Simulation summary

amorphous SiO2 with 4.1 OH per nm², reaction O-[C5H13O2Si]* + Mo(NtBu)2(NMe2)2 → O-Mo(NtBu)2(NMe2)* + [C5H13O2Si]NMe2 (Mo(NtBu)2(NMe2)2 = bis(tert-butylimido)bis(dimethylamido)molybdenum) at a full inhibitor layer of trimethoxy(propyl)silane (bound by Si(nPr)(OMe)3 + H* → SiC5H13O2* + CH4O; 2.8 per nm²), less one molecule per cell,, 1.45 nm² cell, gas at 10 Pa / transition-state theory on ωB97M-V//r²SCAN+rVV10 (remark: not checked against measurements; an unconfirmed saddle; one patch of a glass that a learned potential made; the slab has a lower form; with estimated vibrations) / log k (base 10, k in s⁻¹) for the surface reaction from the adsorbed state at 250 °C: -10.6
InGaZnO$_4$ [#10], O$_{\mathrm{i}}$–Ga$_{\mathrm{Zn}}$, with its cations ordered, in its lowest form at each charge / DD-r²SCAN (remark: the pair may not be bound; not checked against measurements) / algebraically smallest eigenvalue of P$_{ij}$, the elastic dipole tensor, in the +1 charge state with E$_F$ at the valence-band edge (positive if the crystal expands): 9.9 eV / second-largest principal value of the elastic dipole tensor P$_{ij}$ at q = +1 with the Fermi level at the valence band edge (positive sign for expansion): 11.5 eV / P$_1$ in the +1 charge state for E$_F$ = E$_v$ (elastic dipole principal values ordered P$_1$ ≥ P$_2$ ≥ P$_3$, positive for dilatation of the crystal): 19.4 eV
second saddle point on the path by which water, aided by HF, cleaves the Si–O bond of the SiO$_2$ model compound Si(OSiH$_3$)(OH)$_2$-OSiH$_3$ in aqueous solution, 3 further explicit waters, etchant at 1 mol/L, associative path; at this point: 3 H transfers / ωB97M-V/SMD//B3LYP-D4 / WBI(Si–O_leaving): 0.66 / IAO charge on the central Si atom: 1.87 e / IAO atomic charge on the departing O atom: -1.01 e
a-InGaZnO (In:Ga:Zn = 2:1:1), O atom (bonded to 1 In and 3 Zn; to 1 In and 4 Zn without the defect; 3.08 Å from the defect) at an O vacancy holding one H (charge -1; as H on metal; the missing O was bonded to 2 In and 1 Ga; nearest metals In at 1.9 Å, Ga at 2.1 Å, In at 2.3 Å, Zn at 2.7 Å and Zn at 3.2 Å) / LAK on r²SCAN geometries (remark: such values missed their lab check; a learned potential made the glass; it may ionize in a larger cell; metals trap two of the electrons, and in HSE06 such forms are almost never as stable as charge +1) / ¹⁷O quadrupole coupling constant (C_Q): 1.57 MHz
elementary step CHOH* → COH* + H* at the Al/Sc-terminated (111) surface of Al$_3$Sc / harmonic transition-state theory on r²SCAN+rVV10//rev-vdW-DF2 (remark: the same calculation in rev-vdW-DF2 missed its lab check on barriers) / log₁₀ of the forward rate constant k$_f$ (s⁻¹) at 200 °C: -0.8 / log₁₀ of the forward rate constant k$_f$ (s⁻¹) at 300 °C: 1.8 / log₁₀ of the forward rate constant k$_f$ (s⁻¹) at 400 °C: 3.6 / log10 of the site-normalized backward rate constant in s⁻¹ at unit coverages, 300 °C: 6.4
HfO$_2$ with the monoclinic P21/c structure, Ba acceptors on 3.12% of the cation sublattice, O-site vacancies (1.56%) providing charge compensation, clamped to the polar phase's (001) plane at -2% biaxial strain, in its own lowest orientation, one quasi-random Hf31BaO63 cell / HSE06 on r²SCAN+rVV10 geometries (remark: not checked against measurements) / theoretical band gap (counting any defect levels): 5.72 eV
Pb$_2$ZrTiO$_6$ [#160], W$_{\mathrm{i}}$ center / r²SCAN with HSE06 band edges (remark: a lower state may be missing; spin-orbit coupling matters here, and is left out; less sure for a partly filled d or f shell; a charge may not be stable; the host's gap is unsure) / (4+/3+) CTL above the VBM: 2.36 eV / (4+/3+) CTL below the CBM: 1.52 eV / (3+/2+) CTL above the VBM: 2.54 eV / (3+/2+) CTL below the CBM: 1.33 eV / (2+/+) CTL above the VBM: 2.71 eV / (2+/+) CTL below the CBM: 1.16 eV
bare Cu(100), reaction Hf(NEtMe)4 → C12H31HfN4* + H* (by C-H scission; Hf(NEtMe)4 = tetrakis(ethylmethylamido)hafnium), 1.01 nm² cell / rev-vdW-DF2//r²SCAN+rVV10 (remark: r2SCAN+rVV10 missed its lab check on barriers; crowded by its periodic images) / energy barrier with respect to the adsorbed state: 1.00 eV / TS energy relative to separated reactants: -0.56 eV
vacant O site in amorphous Ga–Zn oxide (Ga:Zn = 1:2), 156-atom sample no. 4 / DD-PBE0 + transition-state theory with r²SCAN prefactors (remark: a learned potential made the glass; not checked against measurements; the highest saddle's energy is only estimated) / log10 diffusion coefficient (cm²/s) of the defect with charge +2 at T = 100 °C: -26.4 / log10 diffusion coefficient (cm²/s) of the defect with charge +2 at T = 200 °C: -20.8 / log10 diffusion coefficient (cm²/s) of the defect with charge +2 at T = 300 °C: -17.1 / log10 diffusion coefficient (cm²/s) of the defect with charge +2 at T = 400 °C: -14.6
Cl substituting for Al at the Σ7 (321)[-111] symmetric tilt grain boundary in CsCl-type NiAl, 1.09 solute atoms per nm² / RPBE (remark: not checked against measurements) / minimum E$_{seg}$ with respect to an equivalent bulk NiAl site (negative if bound): -1.42 eV
C [Fd-3m], Hg on C's site, in its lowest form at each charge / HSE06 hybrid DFT (remark: the spin is unsure) / hydrostatic strain-induced shift in formation energy for charge state q = 0 at ΔV/V = -1.5%: 737 meV / hydrostatic strain-induced shift in formation energy for charge state q = 0 at ΔV/V = +1.5%: -718 meV / strain-induced change in formation energy of the defect in charge state 0, most favourable orientation, (001) biaxial strain of -2%: 1556 meV / strain-induced change in formation energy of the defect in charge state 0, most favourable orientation, (001) biaxial strain of +2%: -1796 meV / E$_{form}$(ε = -1%) − E$_{form}$(ε = 0), uniaxial σ ∥ [110], q = 0, lowest-energy orientation: 371 meV / E$_{form}$(ε = +1%) − E$_{form}$(ε = 0), uniaxial σ ∥ [110], q = 0, lowest-energy orientation: -530 meV
Cu$_2$O(100) slab with 5.6 bridge-bonded OH per nm² (native Cu oxide model), reaction [C5H7O2]* + MoCl5 → Cl* + [C5H7O2]MoCl4* at a full inhibitor layer of acetylacetone (enol) (bound by Hacac + OH* → C5H7O2* + H2O; 2.8 per nm²), less one molecule per cell,, 1.43 nm² cell, gas at 10 Pa / transition-state theory on rev-vdW-DF2//r²SCAN+rVV10 (remark: not checked against measurements; its electronic state is in doubt; other bonds change too; the product can fall back, so it assumes a further step that takes 1 s; with estimated vibrations) / log10 of the net turnover frequency in s⁻¹ at 250 °C, neglecting competing reactions: -7.5 / log10 of the net turnover frequency in s⁻¹ at 400 °C, neglecting competing reactions: -5.9 / log10 of the net turnover frequency in s⁻¹ at 550 °C, neglecting competing reactions: -6.6
N_O defect in a-In-Ga-Zn-O with a cation ratio of In:Ga:Zn = 2:1:3, at an O site originally bonded to Ga at 1.86 Å, Zn at 1.95 Å, Ga at 1.95 Å / HSE06 hybrid DFT (remark: a learned potential made the glass; not checked against measurements, and a related check on crystals missed; the RPA puts such levels lower in energy; one site in one model) / (+/−) CTL below the CBM: 0.71 eV
reaction step Ta(NH$_2$)Br$_2$(ad) → Ta(HBr)(NH)Br(ad) over ε-TaN(10$\bar{1}$1) with nitrogen termination / optB88-vdW//rev-vdW-DF2 (remark: the same calculation in rev-vdW-DF2 missed its lab check; only an estimate, as no saddle converged; the top lies below the separated reactants or products) / E$_{TS}$ − E$_{IS}$, with the adsorbed reactant as initial state: 1.54 eV
ScGe [#63], axes c < a < b / r²SCAN + Boltzmann transport with electron-phonon scattering (remark: this method missed its lab check) / ρ$_{ph}$ along the a axis at 295 K: 61.4 uOhm cm / electrical resistivity due to phonon scattering at 295 K, current along b: 32.7 uOhm cm / c-axis phonon-limited resistivity at 295 K: 11.0 uOhm cm / electron-phonon resistivity ρ$_e$-ph at 295 K (inverse of the orientationally averaged conductivity): 21.8 uOhm cm / EMFP at 295 K (ρλ product / phonon-limited resistivity): 7.97 nm
IrHF$_5$* → IrF$_5$* + H* on Ir(111) / RPBE//rev-vdW-DF2 / E$_{TS}$ − E$_{IS}$, with the adsorbed reactant as initial state: 0.16 eV
Al(C$_2$H$_5$)Cl* → Al(C$_2$H$_5$)* + Cl* step on the Al-terminated γ-TiAl(110) slab / r²SCAN+rVV10//rev-vdW-DF2 (remark: the same calculation in rev-vdW-DF2 missed its lab check; the slab's lower magnetic state isn't used) / E$_{TS}$ − E$_{IS}$, with the adsorbed reactant as initial state: 0.20 eV
RuH$_2$(PF$_3$)$_3$* → RuH(PF$_3$)$_3$* + H* on the Al-terminated RuAl(100) surface / r²SCAN+rVV10//rev-vdW-DF2 (remark: this method puts whole depositions too far uphill) / reaction energy with each species adsorbed separately: -0.97 eV
gaseous SnFBr, name: bromofluorotin / ωB97M-V//ωB97X-D3(BJ) (remark: not checked against measurements) / vertical ionisation energy (VIE): 10.23 eV / AIE: 10.10 eV / vertical electron affinity (VEA): 1.22 eV / AEA: 1.43 eV / negative-ion vertical detachment energy: 1.56 eV
aniline adsorbed on Si(100)-(2×1), with one OH and one H on each dimer, and every OH on the same side of the row, coverage 0.85 per nm², intact / ωB97M-V//r²SCAN+rVV10 (remark: not checked against measurements) / binding energy to the surface (negative if bound): -0.78 eV
wurtzite AlN with C replacing N at the 180° domain wall on (10$\bar{1}$0), the zigzag inversion boundary IDB*, at -2% biaxial strain across the polar axis, charge -1, one defect per 92 Å² of wall / r²SCAN+rVV10 (remark: not checked against measurements; uncorrected for its images' field, which can attract the wall) / binding energy between defect and domain wall, E$_b$ > 0 for attraction: 0.041 eV / absolute energy difference between the two domains: 0.000 eV
HfO$_2$ (polar orthorhombic Pca2₁) doped with Cr on 18.8% of the cation sublattice and charge-balanced by vacancies on 4.69% of O sites, stress-free, one quasi-random Hf26Cr6O61 cell, single domain, axis 1 the long one and 3 along the polarization as counted from fluorite / HSE06 hybrid DFT (remark: not checked against measurements) / piezoelectric coefficient e$_{33}$: -1.89 C/m² / piezoelectric coefficient e$_{31}$: -1.46 C/m² / piezoelectric coefficient e$_{32}$: -1.00 C/m² / piezoelectric coefficient e$_{15}$: -0.31 C/m² / piezoelectric coefficient e$_{24}$: 0.31 C/m²
the reaction NH3* + O* → NH2* + OH* on Mo(111) / rev-vdW-DF2 / length of the breaking N-H bond in the transition state: 1.42 angstrom / H–O distance in the transition state, forming bond: 1.13 angstrom / magnitude of the imaginary frequency at the transition state in the rigid-slab approximation: 621 cm-1 / net QTAIM charge on the adsorbate in the transition state: -1.08 e / ZPE correction to E$_a$,fwd: -0.14 eV
single Nb adatom on clean TiN(100) / transition-state theory on rev-vdW-DF2 with r²SCAN+rVV10's prefactor (remark: the same calculation in r2SCAN+rVV10 missed its lab check on barriers; the program warned about an electronic state) / adatom hop rate per path along the easy diffusion direction at 25 °C: 4.1e+07 s⁻¹ / adatom hop rate per path along the easy diffusion direction at 100 °C: 3.7e+08 s⁻¹ / adatom hop rate per path along the easy diffusion direction at 250 °C: 4.4e+09 s⁻¹ / adatom hop rate per path along the easy diffusion direction at 400 °C: 1.7e+10 s⁻¹
amorphous HfO2 with 6.7 OH per nm², MoCl5 adsorbed on a full inhibitor layer of 3-hexyne (bound by hexyne + H* → C6H11*; 2.5 per nm²), less one molecule per cell,, 1.19 nm² cell / rev-vdW-DF2//r²SCAN+rVV10 (remark: not checked against measurements; one patch of a glass that a learned potential made) / adsorption energy of the intact molecule, negative when bound: -1.12 eV
amorphous In-Ga-Zn oxide (In:Ga:Zn = 3:1:1), Ga atom (bonded to 4 O; 3.50 Å from the defect) at an O vacancy holding one H (charge +1; as H on metal; the missing O was bonded to 3 In and 1 Ga; nearest metals Ga at 2.0 Å, In at 2.3 Å, In at 2.4 Å, In at 2.5 Å and In at 2.9 Å) / LAK on r²SCAN geometries (remark: such values missed their lab check; a learned potential made the glass) / nuclear quadrupole coupling constant C_Q of ⁷¹Ga: 33.6 MHz
SiFCH3(ads) → SiCH3(ads) + F(ads) on Si-terminated RhSi(011) (MnP type, axes b < a < c) / rev-vdW-DF2 (remark: not checked against measurements) / reaction energy with each species adsorbed separately: 0.01 eV
gas-phase dissociative electron attachment e⁻ + BMe(PH3) → B(PH3)⁻ + CH3 / PBE0-D3(BJ)//ωB97X-D3(BJ) (remark: not checked against measurements; a ground state's spin is unsure) / thermochemical onset at 0 K: 3.02 eV
gas-phase dissociation VO(OiPr)3⁻ → V(OiPr)3 + O⁻ / ωB97M-V//ωB97X-D3(BJ) (remark: not checked against measurements) / dissociation energy at 0 K: 6.05 eV
the aqueous equilibrium [Mg(H2O)6]²⁺ + NH2OH ⇌ [Mg(NH2OH)(H2O)5]²⁺ + H2O, ligand, in any protonation state: hydroxylamine / ωB97M-V/SMD//B3LYP-D4 with 12 explicit outer waters (remark: this method missed its lab check; the method's mean absolute error on like measurements is 1.8 log units) / log10 K$_{assoc}$ at T = 25 °C: 0.1 / standard reaction free energy ΔG° at 25 °C: -0.4 kJ mol⁻¹
CHC(CH)NCH* → CHCCH* + HCN* on Si-terminated CoSi$_2$(111) / harmonic transition-state theory on optB88-vdW//rev-vdW-DF2 (remark: the same calculation in rev-vdW-DF2 missed its lab check on barriers) / log₁₀ of the forward rate constant k$_f$ (s⁻¹) at 200 °C: 3.8 / log₁₀ of the forward rate constant k$_f$ (s⁻¹) at 300 °C: 5.4 / log₁₀ of the forward rate constant k$_f$ (s⁻¹) at 400 °C: 6.6 / log10 of the site-normalized backward rate constant in s⁻¹ at unit coverages, 300 °C: 6.0
pseudomorphic Re overlayer on Au(110) / GGA-PBEsol (remark: the same calculation in r2SCAN+rVV10 missed its lab check on wetting) / energy cost per atom of growing monolayer 3 from strain-free bulk metal: -0.20 eV